r2SCAN-D4//ωB97X-D3(BJ) run on homogeneous gas-phase silylation step CuI + Si₂Cl₆ → Cu(SiCl₃) + SiCl₃I (remark: not checked against measurements; the saddle lies below the separated products) finished: activation enthalpy at 298 K relative to the separated reactants on the singlet surface = -39.2 kJ/mol
r2SCAN-D4//ωB97X-D3(BJ) run on protonolysis reaction TaI₅(g) + CH₃CH₂OH(g) → Ta(CH₃CH₂O)I₄(g) + HI(g) (remark: the same calculation in ωB97M-V missed its lab check on activation energies) finished: activation enthalpy at 298 K relative to the separated reactants on the singlet surface = -16.9 kJ/mol
ωB97M-V//ωB97X-D3(BJ) run on exchange reaction Rh(CH₂CHCH₂)₃(g) + Zn(C₂H₅)₂(g) → Rh(CH₂CHCH₂)₂(C₂H₅)(g) + Zn(CH₂CHCH₂)(C₂H₅)(g) (remark: not checked against measurements; the saddle lies below the separated products; part of the path wasn't followed, so the barrier may be higher; a lower saddle may exist) finished: activation enthalpy at 298 K relative to the separated reactants on the singlet surface = 33.3 kJ/mol
ωB97M-V//ωB97X-D3(BJ) run on the gas-phase protolysis AlH2(CH3) + H2 → AlH3 + CH4 (remark: this method missed its lab check on activation energies) finished: activation enthalpy at 298 K relative to the separated reactants on the singlet surface = 110.4 kJ/mol